## intermetallic MoNi2Cu (P4/mmm, no. 123)
PBEsol results
C13: 198.8 GPa
C33: 261.4 GPa
C44: 145.6 GPa
νH: 0.323
polycrystalline longitudinal sound velocity: 5.934 km/s
polycrystalline shear wave velocity: 3.035 km/s

## ordered AlP0.4Sb0.6 (R3m, no. 160)
PBEsol results
C13: 34.29 GPa
C33: 125.6 GPa
C44: 29.13 GPa
νH: 0.273
Vickers hardness (empirical model): 5.063 GPa
polycrystalline longitudinal sound velocity: 5.413 km/s

## YMnVSi2 (I-4m2)
r2SCAN results
remark: doubtful
C13: 59.03 GPa
C33: 222.1 GPa
C44: 80.81 GPa
largest atomic spin magnetic moment: 3.182 μ_B
νH: 0.246

## intermetallic CrPd4 (I4/m, no. 87)
PBEsol results
remark: not the ground state
C13: 162.3 GPa
C33: 230.9 GPa
C44: 88.75 GPa
largest atomic spin magnetic moment: 2.891 μ_B
νH: 0.348
polycrystalline longitudinal sound velocity: 4.936 km/s

## barium strontium iron oxide (BaSr2Fe2O6) (I4/mmm, no. 139)
PBEsol results
remark: not the ground state
C13: 65.18 GPa
C33: 208.2 GPa
C44: 57.31 GPa
largest atomic spin magnetic moment: 3.225 μ_B
νH: 0.241
polycrystalline longitudinal sound velocity: 5.546 km/s

## InAl2P2As (P6_3mc, no. 186)
PBEsol results
C13: 39.83 GPa
C33: 151.4 GPa
C44: 29.42 GPa
νH: 0.289
Vickers hardness (empirical model): 5.515 GPa
polycrystalline longitudinal sound velocity: 5.753 km/s

## CePdSb (P63/mmc)
PBEsol results
C13: 58.16 GPa
C33: 81.17 GPa
C44: 38.37 GPa
largest atomic spin magnetic moment: 0.867 μ_B
νH: 0.330
polycrystalline longitudinal sound velocity: 3.837 km/s
measured: CePdSb (phase not stated): ordered moment 0.9 μB (for Ce, low temperature)

## intermetallic Zr2AuAg (I4/mmm, no. 139)
PBEsol results
C13: 122.5 GPa
C33: 195.4 GPa
C44: 77.02 GPa
νH: 0.369
polycrystalline longitudinal sound velocity: 4.088 km/s
polycrystalline shear wave velocity: 1.861 km/s

## intermetallic FeCo5Pt6 (P4/mmm, no. 123)
PBEsol results
C13: 183.0 GPa
C33: 349.3 GPa
C44: 147.1 GPa
largest atomic spin magnetic moment: 2.871 μ_B
νH: 0.288

## strontium gold phosphide (SrAuP) (P-6m2, no. 187)
PBEsol results
C13: 35.75 GPa
C33: 97.15 GPa
C44: 32.62 GPa
νH: 0.280
polycrystalline longitudinal sound velocity: 4.005 km/s
polycrystalline shear wave velocity: 2.216 km/s

## HfTiMoPd (P4mm)
PBEsol results
C13: 118.9 GPa
C33: 275.8 GPa
C44: 50.75 GPa
νH: 0.345
polycrystalline longitudinal sound velocity: 4.846 km/s
polycrystalline shear wave velocity: 2.356 km/s

## intermetallic V3Cr2Al2 (R-3m, no. 166)
PBEsol results
C13: 96.57 GPa
C33: 280.7 GPa
C44: 66.20 GPa
largest atomic spin magnetic moment: 1.054 μ_B
νH: 0.297
polycrystalline longitudinal sound velocity: 6.867 km/s

## intermetallic Ba2Ag (I4/mmm, no. 139)
PBEsol results
C13: 9.30 GPa
C33: 26.92 GPa
C44: 9.31 GPa
νH: 0.252
polycrystalline longitudinal sound velocity: 2.435 km/s
polycrystalline shear wave velocity: 1.403 km/s

## CsLaTe2 (R-3m)
PBEsol results
C13: 18.73 GPa
C33: 45.44 GPa
C44: 17.43 GPa
νH: 0.272
polycrystalline longitudinal sound velocity: 2.954 km/s
polycrystalline shear wave velocity: 1.654 km/s

## intermetallic FePt8 (I4/mmm, no. 139)
PBEsol results
C13: 232.1 GPa
C33: 365.2 GPa
C44: 121.9 GPa
largest atomic spin magnetic moment: 3.285 μ_B
νH: 0.344
polycrystalline longitudinal sound velocity: 4.472 km/s

## intermetallic CrPd8 (I4/mmm, no. 139)
r2SCAN results
remark: not the ground state
C13: 156.8 GPa
C33: 209.1 GPa
C44: 69.37 GPa
largest atomic spin magnetic moment: 3.326 μ_B
νH: 0.376
polycrystalline longitudinal sound velocity: 4.613 km/s